Calculated properties

According to DFT-PBEsol, hafnium lead oxide (HfPbO4) (space group I41/a) has a highest Gamma-point phonon wavenumber of the calculated cell of 654.4 cm^-1. According to DFT-PBEsol, Zn2GeO4 (zinc orthogermanate) (space group Cmc21) has a highest Gamma-point phonon wavenumber of the calculated cell of 672.8 cm^-1. According to PET-OMat-S (machine-learned potential), Ca2NiRh (space group Immm) has a highest Gamma-point phonon wavenumber of the calculated cell of 231.6 cm^-1. At the MACE-MPA-0 (machine-learned potential) level, γ′-tetrairon mononitride shows a highest Gamma-point phonon wavenumber of the calculated cell of 580.3 cm^-1. According to DFT-r2SCAN, rubidium sodium cadmium oxide (RbNaCdO2) (space group C2/m) has a highest Gamma-point phonon wavenumber of the calculated cell of 494.0 cm^-1. At the DFT-r2SCAN level, intermetallic Ca2Pt3Au3Al4 (space group Cmmm) shows a highest Gamma-point phonon wavenumber of the calculated cell of 387.0 cm^-1. According to PET-OMat-S+D3(BJ) (machine-learned potential), SiSe2 (space group P-3m1) has a highest Gamma-point phonon wavenumber of the calculated cell of 454.2 cm^-1. According to DFT-r2SCAN, BaMgMoO6Sr (space group F-43m) has a highest Gamma-point phonon wavenumber of the calculated cell of 808.2 cm^-1. According to DFT-r2SCAN, AgBeCuGeSe4 (space group I-4) has a highest Gamma-point phonon wavenumber of the calculated cell of 475.8 cm^-1 and a ΔE_mix vs. I-42m BeCu2GeSe4 and I-42m BeAg2GeSe4 of 15.72 meV atom⁻¹. At the DFT-PBEsol level, GaInS3TeZn (space group P1) shows a highest Gamma-point phonon wavenumber of the calculated cell of 326.8 cm^-1, a ΔE_mix vs. I-4 ZnInGaTe4 and I-4 ZnInGaS4 of 20.46 meV atom⁻¹ and a direction-averaged hole mass mh (harmonic mean) of 0.280 mₑ. At the GAM level, Cd2SeS (space group Cmmm) shows a highest Gamma-point phonon wavenumber of the calculated cell of 264.4 cm^-1 and a ΔE_mix vs. P42/mnm CdS and P42/mnm CdSe of 5.309 meV atom⁻¹. According to DFT-PBEsol, GeO2 (space group C2/c) has a highest Gamma-point phonon wavenumber of the calculated cell of 1042 cm^-1. According to DFT-r2SCAN, Ni4In5Sn3 (space group P-43m) has a highest Gamma-point phonon wavenumber of the calculated cell of 197.5 cm^-1. At the rev-vdW-DF2 level, Pt2S4Se2Zr (space group Cm) (remark: doubtful: the cells may differ in a second way, such as a distortion that only some of them made, so their differences needn't come from the stated change) shows a highest Gamma-point phonon wavenumber of the calculated cell of 363.9 cm^-1. According to SevenNet-0 (machine-learned potential), PSbSi2TaV (space group P4mm) (remark: doubtful: it relaxed to a cell whose proportions differ from the given one's by over 8%) has a highest Gamma-point phonon wavenumber of the calculated cell of 428.0 cm^-1. At the PET-OMAD-S (machine-learned potential) level, In3S2Sb (space group Fmmm) shows a highest Gamma-point phonon wavenumber of the calculated cell of 235.3 cm^-1. According to EAM (force field), intermetallic NiAl2 (space group Fm-3m) has a highest Gamma-point phonon wavenumber of the calculated cell of 297.3 cm^-1. At the DFT-PBEsol level, lanthanum bismuth aluminum oxide (LaBiAl2O6) (space group I4mm) shows a highest Gamma-point phonon wavenumber of the calculated cell of 770.3 cm^-1. At the DFT-r2SCAN level, CsAsO3 (space group Pmmn) shows a highest Gamma-point phonon wavenumber of the calculated cell of 945.7 cm^-1. At the r2SCAN+D3(BJ) level, 1T-hafnium(IV) selenide shows a highest Gamma-point phonon wavenumber of the calculated cell of 221.8 cm^-1. At the DFT-r2SCAN level, ordered Mg0.5Cd0.5Te0.25S0.75 (space group Cm) shows a highest Gamma-point phonon wavenumber of the calculated cell of 345.9 cm^-1 and a ΔE_mix vs. Cm MgCdS2 and Cm MgCdTe2 of 34.07 meV atom⁻¹. According to PET-OMat-S (machine-learned potential), lanthanum iron germanide (LaFe2Ge) (space group R-3m) has a highest Gamma-point phonon wavenumber of the calculated cell of 292.9 cm^-1. According to DFT-r2SCAN, Cl3F5Pd2 (space group Cm) has a highest Gamma-point phonon wavenumber of the calculated cell of 642.6 cm^-1 and a ΔE_mix vs. I41md PdF4 and I41md PdCl4 of 15.71 meV atom⁻¹. At the DFT-PBEsol level, ordered Hg0.75Zn0.25Se0.25S0.5Te0.25 (space group Cm) shows a highest Gamma-point phonon wavenumber of the calculated cell of 274.5 cm^-1 and a ΔE_mix vs. R3m Hg3ZnS3Te and R3m Hg3ZnSe3Te of 2.393 meV atom⁻¹. At the AM05 level, NaGaTe2 (space group I-42d) shows a highest Gamma-point phonon wavenumber of the calculated cell of 204.4 cm^-1. At the DFT-HSE06 level, Y2Se3 (diyttrium triselenide) (space group Fddd) shows a highest Gamma-point phonon wavenumber of the calculated cell of 231.0 cm^-1. According to r2SCAN+D3(BJ), BiSb3Se2Te4 (space group Pm) has a highest Gamma-point phonon wavenumber of the calculated cell of 179.2 cm^-1 and a ΔE_mix vs. R-3m Sb2SeTe2 and R-3m Bi2SeTe2 of 1.875 meV atom⁻¹. At the DFT-HSE06 level, CdMgSe2Te4Zn4 (space group C222) shows a highest Gamma-point phonon wavenumber of the calculated cell of 285.9 cm^-1 and a ΔE_mix vs. I-4m2 CdZn2SeTe2 and I-4m2 MgZn2SeTe2 of -0.493 meV atom⁻¹. At the DFT-r2SCAN level, calcium cadmium copper oxide (Ca4CdCuO6) (space group C2/m) shows a highest Gamma-point phonon wavenumber of the calculated cell of 718.3 cm^-1 and a maximum site-projected spin moment of 0.576 μB. According to WC, ordered Mg0.25Hg0.75Te (space group P-43m) has a highest Gamma-point phonon wavenumber of the calculated cell of 247.7 cm^-1 and a ΔE_mix vs. F-43m HgTe and F-43m MgTe of 14.16 meV atom⁻¹. At the MACE-MPA-0 (machine-learned potential) level, BiSb (bismuth antimonide) (space group R3m) shows a highest Gamma-point phonon wavenumber of the calculated cell of 132.3 cm^-1 and an enthalpy of mixing ΔH_mix with respect to pure R-3m bismuth and R-3m antimony of -9.236 meV atom⁻¹. According to PET-OMat-S (machine-learned potential), Ge2S4SbScSe (space group Cm) has a highest Gamma-point phonon wavenumber of the calculated cell of 297.3 cm^-1.